First-principles data

| crystal | case | theory | remark | Hf 4f7/2 core-level binding energy (CLBE, from the surface's pre-adsorption vacuum level, aligned to one measured peak) [eV] |
|---|---|---|---|---|
| amorphous HfO2 with a surface OH density of 6.7 nm⁻² | Hf atom (bonded to 4 F, and to 3 O of the surface) of intact adsorbed HfF4, coverage 0.84 per nm² | r2SCAN ΔSCF on r2SCAN+rVV10 geometries | its lab check passed, but had no case like this; one small patch, and a learned potential made the glass; its calibration, in a metal, may not carry over; less sure for a transition metal in a compound | 21.96 |